IrNb₃S₆ (P6₃22, No. 182) was studied in r2SCAN meta-GGA, where its magnetic moment per atom equals 0.00 μB/atom.

NaCl-type potassium hydride was studied in DFT (PBE), where its magnetic moment per atom equals 0.00 μB/atom.

Within DFT (PBE), Ti5Nb4Ga (P4/mmm) is found to have a magnetic moment per atom of 0.00 μB/atom.

ScIn₇ (P4/mmm, No. 123) was studied in r2SCAN meta-GGA, where its magnetic moment per atom equals 0.00 μB/atom.

Within r2SCAN meta-GGA, NpMoB₄ (Pbam, No. 55) (remark: the magnetic order is undecided) is found to have a magnetic moment per atom of 0.00 μB/atom.

Within r2SCAN meta-GGA, CdNi(CN)₄ (Immm, No. 71) is found to have a magnetic moment per atom of 0.00 μB/atom.

Within DFT (PBE), CaIr2Ge2 (I4/mmm) is found to have a magnetic moment per atom of 0.00 μB/atom.

Within r2SCAN meta-GGA, Ba(OCN)I (Pnma, No. 62) is found to have a magnetic moment per atom of 0.00 μB/atom.